Computed values

Within DFT (LDA), the (10-10) surface of hexagonal triiron aluminide (P63/mmc) (thickness t = 8.8 Å) is found to have an average DOS within approximately ±0.2 eV of the Fermi level of 0.941 states/eV per atom, a spin polarization ratio near the Fermi energy of -48.02 % and a largest atomic spin magnetic moment of 2.692 μ_B.

Within r2SCAN+D3(BJ), the (10-10) surface of rhombohedral Sc4RhPd2Ag (R-3m) (thickness t = 4.0 Å) is found to have an average DOS within approximately ±0.2 eV of the Fermi level of 0.747 states/eV per atom.

Within DFT (LDA), the (110) surface of tetragonal ScHfP2 (I41/amd) (thickness t = 7.4 Å) is found to have an average DOS within approximately ±0.2 eV of the Fermi level of 0.512 states/eV per atom.

Within r2SCAN+D3(BJ), a nanosheet of monoclinic Hf2ZrTaS8 (C2/m) (layer number N = 1) is found to have an average DOS within approximately ±0.2 eV of the Fermi level of 0.397 states/eV per atom.

Within DFT (r2SCAN), the (100) surface of CaNiAgGe (P4/nmm) (7.9 Å film) is found to have an average DOS within approximately ±0.2 eV of the Fermi level of 0.389 states/eV per atom.

The (100) surface of tetragonal TaMo8 (I4/mmm) (thickness t = 9.4 Å) was studied in DFT-PBEsol (remark: doubtful), where its average DOS within approximately ±0.2 eV of the Fermi level equals 1.008 states/eV per atom.

Within hybrid DFT (HSE06), a slab cut parallel to the (100) plane of RuRh4Pt4 (approximately 8 Å thick, indexed in the ordered unit cell, with Ni on the outermost Pt sites) is found to have an average DOS within approximately ±0.2 eV of the Fermi level of 0.818 states/eV per atom.

The (001) surface of orthorhombic AgZn4 (Immm) (thickness t = 13.6 Å) was studied in DFT (LDA), where its average DOS within approximately ±0.2 eV of the Fermi level equals 0.315 states/eV per atom.

Within DFT-PBEsol, a slab cut parallel to the (100) plane of In8Se (~11 Å thick, outermost In replaced by Fe) is found to have an average DOS within approximately ±0.2 eV of the Fermi level of 0.791 states/eV per atom, a spin polarization ratio near the Fermi energy of -41.37 % and a largest atomic spin magnetic moment of 2.419 μ_B.

A slab cut parallel to the (110) plane of SrCaAuAg (roughly 8 angstroms thick) was studied in PBEsol+D3(BJ), where its average DOS within approximately ±0.2 eV of the Fermi level equals 0.658 states/eV per atom.

The (11-20) surface of IrNi2Sb6 (P-31m) (6.6 Å film) was studied in hybrid DFT (HSE06), where its average DOS within approximately ±0.2 eV of the Fermi level equals 0.414 states/eV per atom.

Within DFT-PBEsol, the (11-20) surface of hexagonal AuAg (P-6m2) (thickness t = 5.7 Å) is found to have an average DOS within approximately ±0.2 eV of the Fermi level of 0.359 states/eV per atom.

Within hybrid DFT (HSE06), the (100) surface of tetragonal HfNb2N (P4/nmm) (thickness t = 6.5 Å) is found to have an average DOS within approximately ±0.2 eV of the Fermi level of 0.654 states/eV per atom.

The (110) surface of tetragonal Ti2V2Mn (I4/mmm) (thickness t = 4.3 Å) was studied in DFT-PBEsol, where its average DOS within approximately ±0.2 eV of the Fermi level equals 1.388 states/eV per atom, its spin polarization ratio near the Fermi energy equals -3.79 % and its largest atomic spin magnetic moment equals 1.605 μ_B.

Within hybrid DFT (HSE06), Rh5Al (P4/mmm) is found to have an average DOS within approximately ±0.2 eV of the Fermi level of 0.692 states/eV per atom.

Within DFT-PBEsol, the (100) surface of tetragonal U2Pd2In (P4/mbm) (thickness t = 11.2 Å) is found to have an average DOS within approximately ±0.2 eV of the Fermi level of 2.818 states/eV per atom, a spin polarization ratio near the Fermi energy of 73.17 % and a largest atomic spin magnetic moment of 2.580 μ_B.

Within DFT-PBEsol, the (100) surface of monoclinic Ni4ZnO5 (C2/m) (thickness t = 8.5 Å) (remark: not the ground state; doubtful: the cells may be in different spin or electronic states, so their differences needn't come from the stated change) is found to have an average DOS within approximately ±0.2 eV of the Fermi level of 0.650 states/eV per atom.

Within DFT-PBEsol, the (0001) surface of Fr3As (P63/mmc) (22.7 Å film) is found to have an average DOS within approximately ±0.2 eV of the Fermi level of 0.637 states/eV per atom.

Within DFT-PBEsol, the (11-20) surface of rhombohedral Au2AgZn (R-3m) (thickness t = 7.2 Å) (remark: doubtful) is found to have an average DOS within approximately ±0.2 eV of the Fermi level of 0.347 states/eV per atom.

The (100) surface of monoclinic IrNi3B2 (C2/m) (thickness t = 11.3 Å) was studied in r2SCAN+rVV10, where its average DOS within approximately ±0.2 eV of the Fermi level equals 0.479 states/eV per atom.

Within hybrid DFT (HSE06), the (11-20) surface of hexagonal InSnSb (P63mc) (thickness t = 8.5 Å) is found to have an average DOS within approximately ±0.2 eV of the Fermi level of 0.268 states/eV per atom.

Within DFT-PBEsol, tetragonal HfPd4Au4 (I4/mmm) is found to have an average DOS within approximately ±0.2 eV of the Fermi level of 0.241 states/eV per atom.

Within WC, the (110) surface of Sc2AsSb (P4/mmm) (14.0 Å film) is found to have an average DOS within approximately ±0.2 eV of the Fermi level of 0.131 states/eV per atom.

The (0001) surface of FeCo4 (R-3m) (12.0 Å film) was studied in DFT (r2SCAN), where its average DOS within approximately ±0.2 eV of the Fermi level equals 0.733 states/eV per atom, its spin polarization ratio near the Fermi energy equals -56.84 % and its largest atomic spin magnetic moment equals 2.872 μ_B.

Within DFT-PBEsol, RhAu4 (I4/m) is found to have an average DOS within approximately ±0.2 eV of the Fermi level of 0.686 states/eV per atom, a GH of 43.07 GPa, a modulus of elasticity (Hill average) of 120.2 GPa, an elastic constant C11 of 242.0 GPa, an elastic constant C12 of 163.3 GPa and an elastic constant C13 of 173.7 GPa.

Within DFT-PBEsol, the (110) surface of tetragonal HfZr2NbN4 (P4/mmm) (thickness t = 11.2 Å) is found to have an average DOS within approximately ±0.2 eV of the Fermi level of 0.318 states/eV per atom.

Within DFT (r2SCAN), hexagonal CaCuSb (P63/mmc) is found to have an average DOS within approximately ±0.2 eV of the Fermi level of 0.121 states/eV per atom.

Within DFT-PBEsol, the (001) surface of cubic Cr4AlTe8 (F-43m) (thickness t = 5.5 Å) is found to have an average DOS within approximately ±0.2 eV of the Fermi level of 0.557 states/eV per atom, a spin polarization ratio near the Fermi energy of 99.08 % and a largest atomic spin magnetic moment of 2.872 μ_B.

A slab cut parallel to the (110) plane of Sc2NiGa (film thickness ~9 Å, plane indexed on the ordered lattice) was studied in vdW-DF-cx, where its average DOS within approximately ±0.2 eV of the Fermi level equals 0.821 states/eV per atom.

A sheet of MnS2 (P63mc) (1 layer) was studied in rev-vdW-DF2, where its average DOS within approximately ±0.2 eV of the Fermi level equals 0.403 states/eV per atom, its spin polarization ratio near the Fermi energy equals -30.03 % and its largest atomic spin magnetic moment equals 2.704 μ_B.

A nanosheet of monoclinic TaMoS2Se2 (P2/m) (thickness of 2 layers) was studied in HSE06+D3(BJ), where its average DOS within approximately ±0.2 eV of the Fermi level equals 0.288 states/eV per atom.

Within AM05, the (101) surface of tetragonal CrRu5Al4 (P4/mmm) (thickness t = 11.6 Å) is found to have an average DOS within approximately ±0.2 eV of the Fermi level of 0.823 states/eV per atom, a spin polarization ratio near the Fermi energy of 22.89 % and a largest atomic spin magnetic moment of 1.634 μ_B.